{"formula": "SrGeF", "sg": "#12", "xc": "LDA", "directionally averaged hole effective mass (harmonic mean) [m₀]": 0.932}
{"formula": "barium yttrium oxide", "sg": "#63", "case": "F substitutional on O (F(O)) (next to 2 Y), on 1 of 16 sublattice sites", "xc": "PBEsol", "substitutional energy [eV]": 0.1}
{"formula": "ZrPd2Si2(0 1 0)", "sg": "#36", "case": "22.4 Å thin film", "xc": "r²SCAN+D3(BJ)-ATM+SOC", "electronic DOS in a window of about ±0.2 eV centered on the Fermi energy [states/eV per atom]": 0.425}
{"formula": "GaBP2", "sg": "#6", "case": "neutral Ga self-interstitial (Ga(i)), simulation box of 24 atoms", "xc": "PBEsol+D3(BJ)", "calculated largest spacing between adjacent energy levels near the Fermi level [eV]": 0.401, "calculated energy of the lowest unoccupied state relative to the highest occupied state [eV]": 0.000}